Calculated properties

[DFT-HSE06] bixbyite indium sesquioxide in No. 206, Ge_In–N_O, charge +3, spin 1/2, on the In site with 6 O at a mean 2.19 Å, about C1 symmetry, nucleus: In with 6 O at 2.11 to 2.30 Å, 3.21 Å from the atom with the most spin (remark: the isotropic part lacks core polarization): smallest-magnitude principal value of the ¹¹⁵In hyperfine tensor = 57.1 MHz, intermediate-magnitude principal value of the ¹¹⁵In hyperfine tensor = 57.6 MHz, ¹¹⁵In HFC tensor principal value of greatest magnitude = 78.5 MHz